DFT results

When La3V2N6 (I4/mmm) is calculated with DFT (r2SCAN), the proportion of the equilibrium crystal habit covered by {001} faces is 37.1 %.
We ran hybrid DFT (HSE06) on Ba6Mg11F34 (P-1) and found that its calculated band gap E_g is 9.0 eV.
When BaTi₂Nb₂O₆ (P4/mmm) is calculated with hybrid DFT (HSE06), the calculated band gap E_g is 0.0 eV.
We ran DFT (r2SCAN) on Pr₂Ni₂Hg (Cmmm) and found that its compression modulus is 72 GPa.
When iron orthoniobate (FeNbO₄) (C2/m) is calculated with r²SCAN+rVV10, the compression modulus is 181 GPa.
We ran r²SCAN+rVV10 on the (001) surface of SrCaGe (Pnma) (remark: about 0.4 eV more on a face of like energy) and found that its EA (semi-local DFT) is 1.85 eV and its ionisation energy I at the semilocal level is 2.56 eV.
When RbNa₂P (Pmmn) is calculated with r²SCAN+rVV10, the D_calc is 2.30 g/cc, the decomposition energy (negative if stable) is 13 meV/atom and the atomization energy per atom is 2.07 eV per atom.
We ran DFT (r2SCAN) on a neutral Si vacancy in ScPt5Si (P4/mmm) and found that its vacancy-induced change in total magnetic moment is 0.00 μ_B.
We ran DFT (r2SCAN) on SrCu5Ga7 (Imm2) and found that its shear modulus is 54 GPa and its E is 136 GPa.
When the (0001) surface of Zr2Al3C4 (P63/mmc) is calculated with DFT (r2SCAN), the adsorption energy of OH calculated with the r²SCAN functional is -1.95 eV, the energy of chlorine adsorption with the regularized-restored SCAN (r²SCAN) functional is -2.49 eV and the r²SCAN adsorption energy difference ΔE_Cl − ΔE_OH is -0.537 eV.
We ran r²SCAN+rVV10 on the (10-10) surface of TiRh3Zn2 (P-3m1) and found that its E_vac − E_F is 4.4 eV.
When the (112) surface of stannite Cu2ZnGeS4 (I-42m) is calculated with DFT (r2SCAN) (remark: may be polar), the specific surface energy is 0.6 J/m^2.
We ran DFT (r2SCAN) on ScTi₂TaRu₄ (P4/mmm) and found that its shear modulus is 112 GPa and its E is 286 GPa.
When the (10-12) surface of Zr₅CuSn₃ (P6₃/mcm) is calculated with DFT (r2SCAN), the specific surface energy is 1.6 J/m^2.
We ran hybrid DFT (HSE06) on NaCuTe (P4/nmm) and found that its calculated band gap E_g is 1.7 eV.
When BaCu2S2 (Pnma) is calculated with hybrid DFT (HSE06), the calculated smallest direct gap is 2.07 eV and the calculated E_g^SOC is 2.07 eV. Experimentally, it has a band gap of 2.3 eV (α).
We ran DFT (r2SCAN) on the (10-2) surface of Cu₅Au₄Al (P-1) and found that its specific surface energy is 1.1 J/m^2.
We ran DFT (r2SCAN) on the (11-20) surface of klockmannite CuSe (P63/mmc) (remark: perhaps lowered by a distortion) and found that its specific surface energy is 0.4 J/m^2.
When HoZrPt6 (P4/mmm) is calculated with DFT (r2SCAN), the E_form is -1.1 eV per atom.
We ran DFT-PBEsol on Al3TiN4 (Pm-3m) and found that its E_form is -1.4 eV per atom.
We ran the study of adsorption in HSE06 (starting from r²SCAN+rVV10's structures) on the (11-20) surface of YBiTe3 (R3m) and found that its E_ads of CO (HSE06) is -0.54 eV.
We ran DFT (r2SCAN) on Ag4Cu8AuP3S16 (P1) and found that its calculated band gap E_g is 0.0 eV.
When Dy₂GaSi (P2₁/m) is calculated with DFT (r2SCAN) (remark: 4f moments left out; the magnetic order is undecided), the max. atomic moment is 0.08 μ_B, the saturation magnetization is 0.06 T, the absolute DOS spin polarization at E_F is 10 % and the ferromagnetic stabilization energy relative to the lowest competing magnetic order is 2 meV per magnetic atom.
We ran DFT (r2SCAN) on Li₃CoFe₂O₆ (C2/m) and found that its E_f(V_O) at the surface is 3.04 eV.
When Ca₃Mg₂Fe(CO₃)₆ (P-1) is calculated with r²SCAN+U, the atomic volume is 11 Å^3/atom.
We ran DFT (r2SCAN) on layered perovskite SRO214 (I4/mmm) and found that its Wulff shape elongation is 1, its flatness of the Wulff construction is 1.17, its fraction of the Wulff shape covered by the predominant {hkl} family is 40 %, its weighted surface energy of the Wulff shape is 0.932 J/m^2 and its energy of formation of a 5 nm nanocrystal is -2.241 eV per atom.
We ran r²SCAN+rVV10 on KAlTe₂ (I4/mcm) and found that its compression modulus is 24 GPa.
When the (100) surface of Yb₃AlO (Pm-3m) is calculated with RPBE, the RPBE-calculated nitrogen adsorption energy ΔE_N* is -1.82 eV.
We ran DFT (r2SCAN) on Zr3V3C (Fd-3m) and found that its net spin moment is 0.0 μB per atom.
We ran DFT (r2SCAN) on Ca₂AgAu₂ (Immm) and found that its D_calc is 8.25 g/cc, its decomposition energy (negative if stable) is 21 meV/atom, its atomization energy per atom is 3.44 eV per atom and its N(E_F) is 0.41 per eV per atom.
We ran DFT (r2SCAN) on MgRhBi2 (P-3m1) and found that its E_form is -0.3 eV per atom.
We ran the study of adsorption in HSE06 (starting from r²SCAN's structures) on the (100) surface of BaIrGe₃ (I4mm) and found that its HSE06-calculated oxygen adsorption energy ΔE_O is -0.67 eV, its HSE06-calculated carbon adsorption energy ΔE_C is 3.28 eV and its ΔΔE_ads(C − O) from HSE06 hybrid DFT is 3.954 eV.